## tetragonal NiSb2O6(100) surface (P42/mnm), 7.0 Å thick film
HISS results
net moment: 0.2 μB per atom

## BaRuIrAs2, film with its surfaces parallel to the (100) planes, t ≈ 8 Å, outermost Ru atoms replaced with Co
LDA results
net moment: 0.1 μB per atom

## monoclinic Ti5MnIr6(001) surface (P2/m), 19.8 Å thick film
r2SCAN results
remark: not the ground state
net moment: 0.3 μB per atom

## monoclinic BaCa3Ru4O12 (Pm)
PBEsol results
remark: doubtful
net moment: 0.3 μB per atom

## rhombohedral Mn2Fe3Ge3 (R-3m)
TM results
remark: doubtful
net moment: 0.3 μB per atom

## hexagonal Fe2Ga2S5 (P63/mmc)
HLE17 results
remark: not the ground state
net moment: 0.9 μB per atom

## WCo (R-3m)
PBEsol results
net moment: 0.2 μB per atom

## FeSi, film with its surfaces parallel to the (110) planes, t ≈ 14 Å, outermost Fe atoms replaced with Mn
PBEsol+SOC results
net moment: 0.2 μB per atom

## orthorhombic Sc6IrCo5 (Cmmm)
vdW-DF-cx results
net moment: 0.0 μB per atom

## KLiMnCl6 (P312)
r2SCAN results
net moment: 0.3 μB per atom

## rhombohedral KCrSeTe(11-20) surface (R3m), 5.9 Å thick film
HSE06 results
net moment: 0.8 μB per atom

## cubic Ti2FeIr (Fm-3m)
LDA results
net moment: 0.2 μB per atom

## rhombohedral Ca3CoMnO6 (R-3c)
mBEEF results
net moment: 0.5 μB per atom

## monoclinic La2ScTiO6 (P21/c)
r2SCAN results
net moment: 0.1 μB per atom

## CaFeGe2O6 (C2/c)
PBEsol results
net moment: 0.4 μB per atom

## hexagonal Co3Ni3Cu(10-10) surface (P63/m), 11.3 Å thick film
PBEsol results
net moment: 1.0 μB per atom

## tetragonal ScFe4P2(001) surface (P42/mnm), 5.3 Å thick film
HSE06 results
net moment: 1.6 μB per atom

## rhombohedral CrSb3Se8 (R-3m)
revTPSS results
net moment: 0.2 μB per atom

## orthorhombic TiFeSi(010) surface (Pnma), 9.7 Å thick film
LDA results
net moment: 0.1 μB per atom

## cubic CeHg (Pm-3m)
PBEsol results
net moment: 0.6 μB per atom

## tetragonal Co2ZnAl3(101) surface (P4/mmm), 10.9 Å thick film
optB86b-vdW results
net moment: 0.1 μB per atom

## Ag2MnCr2S6 (C2/m)
LDA+U results
net moment: 0.8 μB per atom

## orthorhombic IrIn2BiO8 (Cmmm)
r2SCAN+rVV10 results
remark: not the ground state
net moment: 0.2 μB per atom

## tetragonal MnAuAg(110) surface (I4mm), 4.7 Å thick film
HSEsol results
net moment: 1.6 μB per atom

## PdNi5 (P-3m1), (10-10) surface, 4.4 Å film
vdW-DF2 results
net moment: 0.7 μB per atom

## trigonal FeCo3Ni8 (P-31m)
HSE06 results
remark: doubtful: the cell isn't fully relaxed
net moment: 1.3 μB per atom

## Mn3B2 (P4/mbm), (101) surface, 3.8 Å film
HISS results
net moment: 1.9 μB per atom

## tetragonal WFe2Al(110) surface (P4/mmm), 4.0 Å thick film
optB86b-vdW results
net moment: 0.4 μB per atom

## orthorhombic FeNi5 (Cmmm)
HSE06 results
net moment: 1.2 μB per atom

## Ni8In (I4/mmm), (100) surface, 7.6 Å film
r2SCAN results
net moment: 0.5 μB per atom

## L12 VPt3(311) surface, 3.5 Å thick film
HSE06 results
net moment: 0.5 μB per atom

## cubic MnRhCoSi(110) surface (F-43m), 8.1 Å thick film
HSE06 results
net moment: 1.4 μB per atom